Simulation summary

Q: What does r2SCAN+rVV10 give for MoF6 adsorbed on a full inhibitor layer of acetic acid (bound by AcOH → C2H3O2* + ½ H2; 5.6 per nm²), less one molecule per cell, on clean TiN (100) facet (1.78 nm² cell)?
A: The minimum interatomic distance between F of the adsorbed molecule and Ti of the substrate surface is 1.98 angstrom, the height of the precursor Mo atom above the topmost heavy atom of the undisturbed layer is -0.5 angstrom and the Bader charge of the adsorbate is -1.41 e.